Computed values

Task: estimate the r2SCAN on HSE06 geometries result for Au on Si's site in 3C-SiC (F-43m) (3C polytype, charge +1, spin 1, about C1 symmetry, nucleus: C with 3 Si at 1.86 to 1.90 Å and 1 Au at 2.10 Å, 3.46 Å from the atom with the most spin) (remark: the ground state is unsure; in a test radical the isotropic part was over 25% off the all-electron value).
Answer: A_iso(¹³C) 21.7 MHz and b(¹³C) (where A∥ = a + 2b) 12.3 MHz

Task: estimate the hybrid DFT (HSE06) result for Fe on C's site in C (Fd-3m) (charge -1, spin 1/2, about C3v symmetry, nucleus: C with 4 C at 1.52 to 1.55 Å, 3.97 Å from the atom with the most spin, mean of 3 alike).
Answer: A_iso(¹³C) 10.5 MHz, b(¹³C) (where A∥ = a + 2b) 1.00 MHz, N↑ − N↓ in the atom's Voronoi cell 0.007 electrons, spin-up minus spin-down s occupation in the atom's PAW sphere 0.001 electrons and site-projected net spin of p character (PAW sphere) 0.004 electrons